First-principles data

Task: estimate the HSE12s result for W2IrPt (I4/mmm, tetragonal).
Answer: density of states N(E) averaged over approximately E_F ± 0.2 eV 0.479 states/eV per atom and ⟨v_F⟩ 6.209 10⁵ m/s

Task: estimate the DFT (PBEsol) result for SrLiO2 (P4/mmm, tetragonal).
Answer: density of states N(E) averaged over approximately E_F ± 0.2 eV 0.841 states/eV per atom, ⟨v_F⟩ 2.401 10⁵ m/s, orientationally averaged unscreened plasma frequency 3.731 eV, ab-plane unscreened plasma frequency 4.541 eV, direction-averaged ρλ 10.60 10⁻¹⁶ Ω m² and in-plane ρλ product 7.268 10⁻¹⁶ Ω m²

Task: estimate the DFT (PBEsol) result for LaCuO3 (R-3c) (+2.4% uniaxial strain along [11-20], other dimensions held).
Answer: density of states N(E) averaged over approximately E_F ± 0.2 eV 0.280 states/eV per atom, strain energy per atom 4.654 meV atom⁻¹ and applied uniaxial stress (σ > 0 for tension) 5.569 GPa

Task: estimate the HSE06 hybrid DFT result for TiAuAl (Immm, orthorhombic).
Answer: density of states N(E) averaged over approximately E_F ± 0.2 eV 0.625 states/eV per atom